## clean Si(111)-2×2 with adatoms, band of the antisymmetric deformation of BH3 bonded to Si (2 modes per cell) at the reacting site after the step B2H6(g) → BH3* + BH3(g) (at an adatom and the nearest rest atom (bare Si and bare Si)), 1.5 nm² cell
rev-vdW-DF2 results
remark: the product may have lower forms
harmonic vibrational frequency (intensity-weighted average): 1069 cm-1

## α-cristobalite SiO2(101) surface with 4.9 single silanol groups per nm², gain peak (mostly the O-H stretch of weakly hydrogen-bonded OH bonded to Si) in the infrared difference spectrum (after less before, reacting groups only, field normal to the surface, 20 cm-1 line width) of the step O-HfCl3* + H2S → O-HfCl2(SH)* + HCl (earlier: HfCl4 binds at O-H and loses Cl as HCl), cell covering 1.6 square nanometres
r2SCAN+rVV10 results
remark: such values missed their lab check in r2SCAN+rVV10; the product may have lower forms
harm. freq.: 3396 cm-1